formula, symmetry, case, theory, specific surface energy [J m⁻²]
orthorhombic magnesium silicon nitride(100) surface, Pna21, 10.6 Å thick film, PET-MAD-S 1.6 (machine-learned potential), 2.05